formula; space group; method; remark; formation energy from the elements [eV atom⁻¹]
Al4Ga2InN10Sc3; C2, No. 5; MS0; doubtful: it includes the strain energy of another functional's geometry; -1.2
Pt-Au compound Pt3Au; P4/mmm, No. 123; DFT (r2SCAN); -; 0.0